DFT results

Compound; Space group; Case; Theory; Remark; Result
(110) TaSe4 surface; P4/mcc; 16.7 Å thick film; GAM; doubtful: it includes the strain energy of another functional's geometry; surface energy -0.12 J/m2
Cd3In2GeO8; Cm; neutral Cd-on-In antisite (6-fold site), 28-atom cell; DFT-HSE06; -; "calculated width of the largest electronic gap close to EF 1.182 eV; calculated energy gap between occupied and unoccupied states 0.162 eV; net μ_spin per cell 1 μB; max. atomic spin moment ms 0.378 μB"
V12MnAl3; Pmmm; neutral Al vacancy (site 1 of 2), 32-atom cell, from the pure elements; DFT-r2SCAN; -; energy of formation 3.99 eV
Cr2CaB6; Immm; neutral V(B) (site 1 of 2), 27-atom supercell; DFT (LDA); -; DOS within ~0.4 eV of EF 0.414 states/eV per atom
FeSb4; C2; Co(Fe), 1 out of 6; DFT-r2SCAN; -; "lattice parameter a 6.035 Å; lattice parameter b 12.22 Å; lattice parameter c 6.572 Å; ⟨d⟩ from the doped site to its 6 NNs 2.580 Å; volumetric strain based on volume per atom 0.316 %"
Sb3Te2S; P-3m1; neutral V(Sb) (site 2 of 3), 48-atom host supercell, chemical potentials taken from the elemental phases; DFT (LDA); doubtful: it includes the strain energy of another functional's geometry; energy of formation 1.73 eV
(11-20) Zn3CdMgTe5 surface; R3m; 4.4 Å thick film; DFT-r2SCAN; -; valence band maximum below the vacuum level 5.75 eV
Sc4CN; P2/m; neutral V(C), 24-atom host supercell, chemical potentials taken from the elemental phases; SevenNet-l3i5 (machine-learned potential); -; energy of formation 1.43 eV
Cu2AgSbS4; I-42m; neutral Cu(i), 32-atom host supercell, chemical potentials taken from the elemental phases; DFT-r2SCAN; -; energy of formation 1.01 eV
Ca3N2; R-3c; Ag substituting for Ca, 1 in 18; r2SCAN+D3(BJ); -; "net μ_spin per cell 1 μB; max. atomic spin moment ms 0.207 μB"
Pt2Pd5; C2/m; (001) surface, 12.2 Å film; r2SCAN+SOC; -; DOS within ~0.2 eV of EF 1.645 states/eV per atom
HgKS; C2/m; -; r2SCAN+rVV10; -; hole effective mass (harmonic mean over directions) 1.524 mₑ